Computed values

Crystal  System  Method  Remark  Result
In_Si close to the interface of the a-SiO2/a-InGaZnO4 heterostructure, model no. 2  3.0 Å into the amorphous SiO2 from interface 1, at a site bonded to 4 O  hybrid DFT (HSE06)  one site in one model  total spin magnetization in charge state -1 0.00 μ_B; nearest-neighbor distance of the In atom, to O, charge state -1 1.989 angstrom; Q(In) from IAO analysis, charge state -1 1.34 e
one Ne atom on free-standing graphene with a four-atom hole (one C and its three neighbours)  in its physisorption well  rev-vdW-DF2 on r²SCAN+rVV10 geometries  -  net spin moment 0.01 μ_B
interstitial O near the SiO2/Si(111) interface  0.5 Å into the Si from interface 2, bonded to 2 Si at charge 0  hybrid DFT (HSE06)  one site in one model  total spin magnetization in charge state 0 0.00 μ_B; nearest-neighbor distance of the O atom, to Si, charge state 0 1.608 angstrom; Q(O) from IAO analysis, charge state 0 -0.90 e
interstitial O near the interface of SiO2 with the polar 4H-SiC faces, (0001) and (000-1)  4.6 Å into the 4H-SiC from interface 1, the Si face, (0001), of 4H-SiC against SiO2, bonded to 1 C + 1 Si at charge 0, bonded to 3 Si at charge -2  hybrid DFT (HSE06)  one site in one model  total spin magnetization in charge state -2 0.00 μ_B; nearest-neighbor distance of the O atom, to Si, charge state -2 1.714 angstrom; Q(O) from IAO analysis, charge state -2 -0.97 e
nitrogen dangling bond with three Ga neighbours plus an added H atom, near the interface of a HfO2 on GaN(0001) stack  1.2 Å into the GaN from interface 2, the N face, (000-1), of GaN against HfO2  hybrid DFT (HSE06)  one site in one model  total spin magnetization in charge state 0 0.00 μ_B
a Si vacancy near the interface of HfSiO4 on Si(001)  1.8 Å into the Si from interface 1, the upper (001) face of Si against HfSiO4, at a site bonded to 4 Si  hybrid DFT (HSE06)  one site in one model; the defect moves or rebonds away from this site  total spin magnetization in charge state -2 0.00 μ_B; d(Si–Si), shortest across the vacancy in the -2 charge state 2.39 angstrom
V_O defect in the vicinity of the interface between HfO2 and the Ga-terminated (001) surface of GaAs  4.4 Å into the amorphous HfO2 from interface 2, the lower cation-terminated (001) face of GaAs against HfO2, at a site bonded to 3 Hf  hybrid DFT (HSE06)  one site in one model  total spin magnetization in charge state +2 0.00 μ_B; d(Hf–Hf), shortest across the vacancy in the +2 charge state 3.52 angstrom
H at a regular Si–Si bond near the interface of SiO2 on relaxed (unstrained) Si0.25Ge0.75(001)  0.7 Å into the Si0.25Ge0.75 from interface 2  hybrid DFT (HSE06)  one site in one model; the passivant doesn't stay bonded at the defect; the defect moves or rebonds away from this site; its rebonding leaves an atom further out short of a bond  total spin magnetization in charge state -1 0.00 μ_B; nearest-neighbor distance of the H atom, to Si, charge state -1 1.508 angstrom; Q(H) from IAO analysis, charge state -1 -0.17 e
interstitial O at the interfaces of SiO2 on both polar surfaces of GaN  5.1 Å into the GaN from interface 2, the N face, (000-1), of GaN against SiO2, bonded to 4 Ga at charge +2, bonded to 3 Ga at charge -2  hybrid DFT (HSE06)  one site in one model; the defect moves or rebonds away from this site  total spin magnetization in charge state +2 2 μ_B; nearest-neighbor distance of the O atom, to Ga, charge state +2 1.952 angstrom; Q(O) from IAO analysis, charge state +2 -0.70 e; largest atomic Hirshfeld spin population, on N, charge state +2 0.74 μ_B
single Si vacancy in the near-interface region of Si3N4 on (111)-oriented Si  7.0 Å into the Si from interface 1, at a site bonded to 4 Si  hybrid DFT (HSE06)  one site in one model  total spin magnetization in charge state +2 0.00 μ_B; d(Si–Si), shortest across the vacancy in the +2 charge state 3.74 angstrom
nitrogen on the oxygen site near the interface of a-Al2O3 on a-InGaZnO4  2.6 Å into the amorphous Al2O3 from interface 2, at a site bonded to 2 Al  hybrid DFT (HSE06)  one site in one model; its depth differs with its charge  total spin magnetization in charge state +5 0.00 μ_B; nearest-neighbor distance of the N atom, to O, charge state +5 1.224 angstrom; Q(N) from IAO analysis, charge state +5 0.38 e
C_O + H near the a-Al2O3/bixbyite-In2O3(001) interface  6.2 Å into the bixbyite In2O3 from interface 1  hybrid DFT (HSE06)  one site in one model; the passivant doesn't stay bonded at the defect; its depth differs with its charge  total spin magnetization in charge state +5 0.00 μ_B
N on O's site near the interface of amorphous HfO2 on amorphous InGaZn4O7  2.9 Å into the amorphous InGaZn4O7 from interface 2, at a site bonded to 1 Ga + 3 Zn  hybrid DFT (HSE06)  one site in one model  total spin magnetization in charge state -1 0.00 μ_B; nearest-neighbor distance of the N atom, to Ga, charge state -1 1.853 angstrom; Q(N) from IAO analysis, charge state -1 -1.54 e
O vacancy near the interface of SiO2 on relaxed Si0.5Ge0.5(001)  3.1 Å into the amorphous SiO2 from interface 1, at a site bonded to 2 Si  hybrid DFT (HSE06)  one site in one model  total spin magnetization in charge state +1 1 μ_B; d(Si–Si), shortest across the vacancy in the +1 charge state 4.23 angstrom; largest atomic Hirshfeld spin population, on Si, charge state +1 0.67 μ_B
a Ga dangling bond (backed by two As and one O) with Ge in place of the Ga near the interface of Al2O3 on cation-terminated In0.5Ga0.5As(001)  0.3 Å into the In0.5Ga0.5As from interface 2, the lower cation-terminated (001) face of In0.5Ga0.5As against Al2O3  hybrid DFT (HSE06)  one site in one model; the defect moves or rebonds away from this site  total spin magnetization in charge state -2 0.00 μ_B; nearest-neighbor distance of the Ge atom, to As, charge state -2 2.556 angstrom; Q(Ge) from IAO analysis, charge state -2 0.01 e
O vacancy with added NH near the interface of orthorhombic Hf0.5Zr0.5O2(100) on amorphous SiO2  0.3 Å into the orthorhombic Hf0.5Zr0.5O2 from interface 1  hybrid DFT (HSE06)  one site in one model; its depth differs with its charge  total spin magnetization in charge state +2 0.00 μ_B
Ga dangling bond (backed by two As and one O) with added Cl near the interface of Al2O3 on Ga-terminated GaAs(001)  0.7 Å into the GaAs from interface 1, the upper cation-terminated (001) face of GaAs against Al2O3  hybrid DFT (HSE06)  one site in one model; the passivant also bonds to other atoms  total spin magnetization in charge state 0 0.00 μ_B; nearest-neighbor distance of the Cl atom, to Ga, charge state 0 2.308 angstrom; Q(Cl) from IAO analysis, charge state 0 -0.17 e
missing O atom with S added, near the boundary of amorphous HfO2 on amorphous Al2O3  0.1 Å into the amorphous Al2O3 from interface 1  hybrid DFT (HSE06)  one site in one model; its depth differs with its charge  total spin magnetization in charge state +2 0.00 μ_B; nearest-neighbor distance of the S atom, to O, charge state +2 1.725 angstrom; Q(S) from IAO analysis, charge state +2 0.06 e
interstitial H at the interfaces of Si3N4 on both polar surfaces of GaN  1.0 Å into the amorphous Si3N4 from interface 1, the Ga face, (0001), of GaN against Si3N4, bonded to 1 N at charge +1, bonded to 1 Si at charge -1  hybrid DFT (HSE06)  one site in one model; the defect moves or rebonds away from this site  total spin magnetization in charge state -1 0.00 μ_B; nearest-neighbor distance of the H atom, to Si, charge state -1 1.483 angstrom; Q(H) from IAO analysis, charge state -1 -0.18 e
N on O's site near the interface of SiO2 on the polar faces of Al0.25Ga0.75N  2.5 Å into the amorphous SiO2 from interface 2, the N face, (000-1), of Al0.25Ga0.75N against SiO2, at a site bonded to 2 Si  hybrid DFT (HSE06)  one site in one model  total spin magnetization in charge state -1 0.00 μ_B; nearest-neighbor distance of the N atom, to Si, charge state -1 1.699 angstrom; Q(N) from IAO analysis, charge state -1 -1.10 e
oxygen-vacancy–hydrogen complex near the interface of amorphous-Al2O3-capped monolayer WSe2  1.7 Å into the amorphous Al2O3 from interface 1  HSE06+D3(BJ)  one site in one model; the passivant doesn't stay bonded at the defect; its depth differs with its charge  total spin magnetization in charge state +3 0.00 μ_B; nearest-neighbor distance of the H atom, to O, charge state +3 0.976 angstrom; Q(H) from IAO analysis, charge state +3 0.38 e
single Ge vacancy in the near-interface region of SiO2 on (001)-oriented Ge  7.7 Å into the Ge from interface 1, at a site bonded to 4 Ge  hybrid DFT (HSE06)  one site in one model  total spin magnetization in charge state -2 0.00 μ_B; d(Ge–Ge), shortest across the vacancy in the -2 charge state 3.12 angstrom
Ge interstitial near the interface between HfO2/SiO2 and Si0.75Ge0.25(001) strained to Si  7.0 Å into the Si0.75Ge0.25 from interface 4, the lower (001) face of Si0.75Ge0.25 against SiO2, bonded to 2 Ge + 4 Si at charge +2, bonded to 3 Si at charge -2  hybrid DFT (HSE06)  one site in one model  total spin magnetization in charge state +1 1 μ_B; nearest-neighbor distance of the Ge atom, to Si, charge state +1 2.387 angstrom; Q(Ge) from IAO analysis, charge state +1 0.04 e; largest atomic Hirshfeld spin population, on Si, charge state +1 0.30 μ_B
near-interface P_Si in the SiO2/Si3N4 system  0.9 Å into the amorphous SiO2 from interface 2, at a site bonded to 1 N + 3 O  hybrid DFT (HSE06)  one site in one model  total spin magnetization in charge state 0 1 μ_B; nearest-neighbor distance of the P atom, to O, charge state 0 1.595 angstrom; Q(P) from IAO analysis, charge state 0 1.65 e; largest atomic Hirshfeld spin population, on P, charge state 0 0.53 μ_B